Computed values

With HSE06 ΔSCF on r2SCAN geometries, we obtain for the Sn$_{Ga}$–O$_{i}$ complex in IGZO [P2/m] (Ga and Zn ordered in rows, charge -1, atom: Zn with 6 O at 1.88 to 2.30 Å, 1.9 Å from the defect) (remark: such values missed their lab check, which had only other elements) a core-level Zn 2p binding-energy shift (relative to the perfect crystal) of -0.88 eV.